According to HSE06-D3(BJ)//r²SCAN+rVV10, an inhibitor layer of bis(dimethylamino)dimethylsilane (bound by SiMe2(NMe2)2 + H* → SiC4H12N* + C2H7N) on amorphous HfO$_{2}$ with 6.7 OH/nm² (1.19 nm² surface unit cell) (remark: r2SCAN+rVV10 missed its lab check on layers' densities and losses; one patch of a glass that a learned potential made; sensitive to the site) has a reaction energy per added molecule (from 0 to 0.8 per nm²) of -1.47 eV.

According to optB88-vdW//r²SCAN+rVV10, an inhibitor layer of hexafluoroacetylacetone (enol) (bound by Hhfac + OH* → C5HO2F6* + H2O) on amorphous Al$_{2}$O$_{3}$ with 7.2 OH/nm² (1.11 nm² surface unit cell) (remark: r2SCAN+rVV10 missed its lab check on layers' densities and losses; one patch of a glass that a learned potential made; the slab has a lower form) has a reaction energy per added molecule (from 0 to 0.9 per nm²) of -0.99 eV, a reaction energy per added molecule (from 0.9 to 1.8 per nm²) of -1.17 eV, a reaction energy per added molecule (from 1.8 to 2.7 per nm²) of -0.10 eV and a reaction energy per added molecule (from 2.7 to 3.6 per nm²) of 1.39 eV.

According to BEEF-vdW on rev-vdW-DF2 geometries, an ordered monolayer of the carboxylic acid C13H23F3O2 (R-COOH → RCOO* + ½ H2, R = 12,12,12-trifluorododecyl) on bare Ru(0001) (remark: not checked against measurements; a small difference, which magnifies errors) has a reaction energy per added molecule (on going from 3.17 to 3.97 per nm², negative if favourable) of -2.3 eV and a reaction energy per added molecule (on going from 3.97 to 4.54 per nm², negative if favourable) of -1.3 eV.

At the rev-vdW-DF2//r²SCAN+rVV10 level, an inhibitor layer of trimethylamine (bound by NMe3 → C3H8N* + ½ H2) on bare Cu(111) (1.48 nm² cell) (remark: r2SCAN+rVV10 missed its lab check on layers' densities and losses; this layer may not form) shows a reaction energy per added molecule (from 0 to 0.7 per nm²) of 0.21 eV, a reaction energy per added molecule (from 0.7 to 1.3 per nm²) of 0.31 eV and a reaction energy per added molecule (from 1.3 to 2 per nm²) of 0.29 eV.

According to r²SCAN+rVV10 on rev-vdW-DF2 geometries, an ordered monolayer of the phosphonic acid C8H19O3P (R-PO(OH)2 → RPO3H* + ½ H2, R = octyl) on pristine W(110) (remark: not checked against measurements; a small difference, which magnifies errors) has a reaction energy per added molecule (on going from 3.54 to 4.04 per nm², negative if favourable) of -4.0 eV and a reaction energy per added molecule (on going from 4.04 to 4.72 per nm², negative if favourable) of -4.6 eV.

According to optB88-vdW//r²SCAN+rVV10, an inhibitor layer of (diethylamino)trimethylsilane (bound by SiMe3(NEt2) + H* → SiC3H9* + C4H11N) on amorphous SiO$_{2}$ with 4.1 OH/nm² (1.45 nm² surface unit cell) (remark: r2SCAN+rVV10 missed its lab check on layers' densities and losses; one patch of a glass that a learned potential made; the slab has a lower form) has a reaction energy per added molecule (from 0 to 0.7 per nm²) of -1.14 eV, a reaction energy per added molecule (from 0.7 to 1.4 per nm²) of -1.20 eV, a reaction energy per added molecule (from 1.4 to 2.1 per nm²) of -0.90 eV, a reaction energy per added molecule (from 2.1 to 2.8 per nm²) of -0.81 eV and a reaction energy per added molecule (from 2.8 to 3.4 per nm²) of -0.54 eV.

According to optB88-vdW//r²SCAN+rVV10, an inhibitor layer of ethanol (bound by EtOH → C2H5O* + ½ H2) on bare Mo(110) surface (1.54 nm² surface unit cell) (remark: r2SCAN+rVV10 missed its lab check on layers' densities and losses) has a reaction energy per added molecule (from 5.2 to 5.9 per nm²) of -0.75 eV and a reaction energy per added molecule (from 5.9 to 6.5 per nm²) of -0.46 eV.